Simulation summary

Formula & Space group & System & Functional & Remark & Result & measured \\
\hline
tetragonal TaPd (110) surface & P4/mmm, tetragonal & 11.8 Å thick & r²SCAN & - & surface energy γ 2.50 J m-2 & - \\
tetragonal ordered In$_{0.5}$Ga$_{0.5}$P & P$\bar{4}$m2, tetragonal & Sn substitutional on Ga (Sn$_{\mathrm{Ga}}$) (site 3 of 3), 1 in every 8 substituted & HSE & - & calculated largest E$_g$ near the Fermi energy 1.554 eV; calculated energy gap between occupied and unoccupied states 0.000 eV & undoped In0.5Ga0.5P (alloy, F-43m): band gap 1.9 eV (298 K, direct, random alloy (disordered Ga/In)) \\
orthorhombic Mn$_2$FePt$_2$Ni$_7$ & Cmmm, orthorhombic & neutral missing Mn atom (v$_{\mathrm{Mn}}$), 24-site supercell & r²SCAN & - & average outward breathing displacement of the defect's nearest neighbours -0.035 Å; maximum displacement of a host atom from its unrelaxed position 0.059 Å & - \\
triclinic Pb$_8$S$_4$Se$_3$Te & P$\bar{1}$, triclinic & neutral Te on the S site (Te$_{\mathrm{S}}$) (site 1 of 2), 32-atom supercell, referenced to the pure elements & GGA-PBEsol & - & defect formation energy 0.60 eV & - \\
AgCd2GaS4 & Pmn21 & I substituting for S (site 1 of 3), 1 in 16 & HSE & - & calculated largest E$_g$ near the Fermi energy 2.040 eV; calculated energy gap between occupied and unoccupied states 0.000 eV & undoped AgCd2GaS4 (orthorhombic, Pmn21): optical gap 2.15 eV (300 K) \\
Mg2Pt3Pd8 & P-1 & (010) surface, 5.9 Å film & GGA-PBEsol & - & E$_{vac}$ − E$_F$ 4.50 eV & - \\
tetragonal MgHfBi & P4/nmm, tetragonal & - & r²SCAN+SOC & - & DOS within ~0.2 eV of E$_F$ 0.356 states/eV per atom & - \\
monoclinic LiTlCl$_4$ & C2/m, monoclinic & sheet, N = 2 layers & HISS & doubtful & hole effective mass m$_h$* harmonically averaged over directions 1.473 m0 & - \\
orthorhombic Ti$_3$SiC & Pnma, orthorhombic & - & GGA-PBEsol & - & volume 13.1 A^3/atom & - \\
AgAlTe2 & I-42d & Ti substituting for Al, 1 in 8 & r²SCAN & - & a-axis lattice constant 6.390 Å; unit cell dimension c 12.13 Å; avg. dopant–NN distance (4 neighbors) 2.693 Å; relative change in volume per atom 0.571 % & - \\
Sr2FeO3Br & P4/nmm & - & r²SCAN+D3(BJ) & - & DOS within ~0.4 eV of E$_F$ 0.110 states/eV per atom; maximum site-projected spin moment 3.999 Bohr magnetons & - \\
Cd4SSe3 & Pmm2 & Cl substituting for S, 1 in 4 & SevenNet-l3i5 (machine-learned potential) & - & substitution energy -0.49 eV & - \\
rhombohedral CaGe$_2$P$_2$ & R$\bar{3}$m, rhombohedral & sheet, 1 monolayer & HSE & - & calculated E$_g$^dir 2.261 eV & - \\
orthorhombic Ba$_2$Si (010) surface & Pnma, orthorhombic & 5.3 Å thick & GGA-PBEsol & - & E$_{vac}$ − E$_F$ 1.99 eV & - \\
monoclinic CdHg$_4$ZnS$_6$ (010) surface & Cm, monoclinic & 6.1 Å thick & HSE & - & calculated E$_g$^dir 2.109 eV & - \\
tetragonal Cs$_5$HF$_4$ & I4/m, tetragonal & neutral Cs interstitial (Cs$_{\mathrm{i}}$), 30-atom supercell, referenced to the pure elements & r²SCAN-L & doubtful: it includes the strain energy of another functional's geometry & defect formation energy 3.50 eV & - \\
Hf3ZrO & P1 & P substituting for O (next to 5 Hf and 1 Zr), 1 in 6 & r²SCAN & doubtful & substitution energy 4.35 eV & - \\
tetragonal Cs$_2$TaOCl$_5$ & I4mm, tetragonal & - & r²SCAN & - & a-axis lattice constant 7.105 Å; unit cell dimension c 10.85 Å & - \\
MoBiO4 & Pnc2 & (010) surface, 8.1 Å film & GGA-PBEsol & doubtful & E$_{vac}$ − E$_F$ 4.30 eV & - \\
rhombohedral Y$_3$Ag$_2$Al$_7$ & R$\bar{3}$m, rhombohedral & - & r²SCAN+D3(BJ)+SOC & - & heat of formation -0.52 eV atom⁻¹ & - \\
TiTaMoAl & P4mm & - & GAM & - & DOS within ~0.2 eV of E$_F$ 0.542 states/eV per atom; Fermi-surface average of v$_F$ 2.975 10⁵ m/s & - \\
rhombohedral Ti$_2$Ni$_2$Zn$_3$ (10$\bar{1}$1) surface & R$\bar{3}$m, rhombohedral & 10.7 Å thick & LDA & doubtful: it includes the strain energy of another functional's geometry & surface energy γ 2.32 J m-2 & - \\
trigonal Mg$_2$CdHgTe$_4$ & P3m1, trigonal & - & PET-OMAD-S (machine-learned potential) & - & volume 33.9 A^3/atom & - \\
tetragonal TaW$_3$ & P4/mmm, tetragonal & - & HSE & - & DOS within ~0.4 eV of E$_F$ 0.327 states/eV per atom & - \\